Computed values

r2SCAN with spin–orbit coupling gives B20 PtAl in P213 (remark: The undoped crystal's own electrons and holes change the coefficient by 10 μV/K or more up to 10²¹ per cm³ at 300 K, up to 10²¹ at 600 K and up to 10²¹ at 900 K, and the second set's often at heavier doping and lower temperature too. Those values hang on the overlap, and on giving electrons and holes the same relaxation time. HSE06 gives these bands no gap) a undoped conductivity over relaxation time (300 K) of 140 ×10¹⁸ per Ω m s, a undoped conductivity over relaxation time (600 K) of 140 ×10¹⁸ per Ω m s and a undoped conductivity over relaxation time (900 K) of 150 ×10¹⁸ per Ω m s.
DFT-HSE06 gives In2Cu2SiS6 in Cc an electronic permittivity of 6.35, a refractive index of 2.52, a birefringence of 0.072, a reflectance below the gap of 0.186 and an electronic polarisability of 35.0 Å³ per formula unit.
DFT-r2SCAN gives AgCuSc2O4 in P-6m2 (at 600 K) a cubic forces at classical thermal displacements percent of harmonic of 25, a four phonon percent of heat carrying phonons scattering of 21 and a tunnelling percent of conductivity of 5.
HSE06 with spin–orbit coupling gives electrons in the conduction band of KSb4F13 in I4/m a highest power factor over relaxation time (300 K) of 10 ×10¹⁰ W/(m K² s), a highest power factor over relaxation time (600 K) of 18 ×10¹⁰ W/(m K² s) and a highest power factor over relaxation time (900 K) of 22 ×10¹⁰ W/(m K² s).
r2SCAN with spin–orbit coupling predicts that electrons in the conduction band of rocksalt yttrium nitride (remark: The undoped crystal's own electrons and holes change the coefficient by 10 μV/K or more up to 10¹⁸ per cm³ at 600 K and up to 10¹⁹ at 900 K, and the second set's often at heavier doping and lower temperature too. Those values hang on the gap, and on giving electrons and holes the same relaxation time. r2SCAN usually makes a gap too narrow. HSE06 gives these bands a gap of 1.07 eV) has a Seebeck coefficient at 300 K (doping 1e+18 per cm³) of -435 μV/K, a Seebeck coefficient at 300 K (doping 1e+19 per cm³) of -243 μV/K, a Seebeck coefficient at 300 K (doping 1e+20 per cm³) of -86 μV/K and a Seebeck coefficient at 300 K (doping 1e+21 per cm³) of -22 μV/K.
r2SCAN with spin–orbit coupling gives electrons in the conduction band of CsH5P2O6 in C2/c a highest power factor over relaxation time (300 K) of 9.5 ×10¹⁰ W/(m K² s), a highest power factor over relaxation time (600 K) of 21 ×10¹⁰ W/(m K² s) and a highest power factor over relaxation time (900 K) of 26 ×10¹⁰ W/(m K² s).
DFT-r2SCAN predicts that BaMoO4 (barium molybdate) in I41/amd has a rms displacement at 298 K (Ba, c) of 0.086 Å, a rms displacement at 298 K (Ba, perpendicular to c) of 0.134 Å, a rms displacement at 298 K (Mo, c) of 0.084 Å, a rms displacement at 298 K (Mo, perpendicular to c) of 0.131 Å, a rms displacement at 298 K (O, c) of 0.123 Å and a rms displacement at 298 K (O, perpendicular to c) of 0.169 Å.
r2SCAN with spin–orbit coupling gives electrons in the conduction band of PdK2S2 in Immm (remark: The undoped crystal's own electrons and holes change the coefficient by 10 μV/K or more up to 10¹⁸ per cm³ at 900 K, and the second set's often at heavier doping and lower temperature too. Those values hang on the gap, and on giving electrons and holes the same relaxation time. r2SCAN usually makes a gap too narrow. HSE06 gives these bands a gap of 2.24 eV) a Seebeck coefficient at 900 K (doping 1e+18 per cm³) of -688 μV/K, a Seebeck coefficient at 900 K (doping 1e+19 per cm³) of -540 μV/K, a Seebeck coefficient at 900 K (doping 1e+20 per cm³) of -343 μV/K and a Seebeck coefficient at 900 K (doping 1e+21 per cm³) of -149 μV/K.
DFT-r2SCAN gives CaAl2O4 (monocalcium aluminate) in P21/m a mean linear thermal expansion (1000 K) of 10.4 ppm/K and a mean linear thermal expansion (1300 K) of 10.6 ppm/K.
r2SCAN+rVV10 gives AgRb2PS4 in P-1 a mean on site force constant (Rb) of 31 N/m, a mean on site force constant (Ag) of 52 N/m, a mean on site force constant (P) of 359 N/m and a mean on site force constant (S) of 137 N/m.
DFT-r2SCAN gives MoAlInO6 in P42nm (300 K) a cubic forces at classical thermal displacements percent of harmonic of 13, a four phonon percent of heat carrying phonons scattering of 4 and a tunnelling percent of conductivity of 8.
r2SCAN with spin–orbit coupling predicts that electrons in the conduction band of InOF (indium oxyfluoride) in Fddd has a Seebeck coefficient at 900 K (doping 1e+18 per cm³) of -467 μV/K, a Seebeck coefficient at 900 K (doping 1e+19 per cm³) of -273 μV/K and a Seebeck coefficient at 900 K (doping 1e+20 per cm³) of -108 μV/K.